First-principles data

## Sr2Au8Bi (C2/m)
r²SCAN results
L*: 82
CIELAB a*: 0.00
b*: 6
chroma (C*ab): 6

## Hf₄FeNiP₂ (Pm)
r²SCAN results
electronic density of states at the Fermi level N(EF): 0.53 per eV per atom

## SrIrSn₂ (Cmcm)
r²SCAN results
optical absorption per unit volume of a small spherical particle in water between 400 and 700 nm: 18 μm²/μm³
optical absorption per unit volume of a small spherical particle in water between 700 and 1350 nm: 8.2 μm²/μm³

## Ag₂SnTe₃ (Imm2)
r²SCAN+rVV10 results
maximum ρλ over the transport axes: 499 ×10⁻¹⁶ Ω m²